## ZrTi7N4 (Cm), -2% biaxial strain in the (001) plane
PW91 results
computed band gap: 0.0 eV

## Ni2AuSn (P4/mmm)
LDA results
computed band gap: 0.0 eV

## rock-salt ScN (Fm-3m)
revPBE results
remark: doubtful: so small a gap may close between the k-points
computed band gap: 0.1 eV
observed: band gap 0.9 eV

## ZrTeO4 (Cmmm)
GGA-PBEsol results
computed band gap: 1.2 eV

## 1T-HfSe2 (P-3m1)
HSE results
computed band gap: 0.9 eV
observed: band gap 1.13 eV

## Heusler MgNi2In (Fm-3m)
GGA-PBEsol results
computed band gap: 0.0 eV

## ZrSnS4, sheet
HSE06@PBE results
computed band gap: 1.2 eV

## PdTeSe (P3m1)
LDA (VWN) results
computed band gap: 0.0 eV

## CoNiGeSi (P4mm)
r²SCAN results
computed band gap: 0.0 eV

## Ta2WCN2 (Amm2)
WC results
computed band gap: 0.0 eV

## HfCl4 (P2/c)
HSE06@PBE results
computed band gap: 5.4 eV

## half-Heusler TiCoSb, pressurized to 2 GPa
B3LYP results
computed band gap: 2.0 eV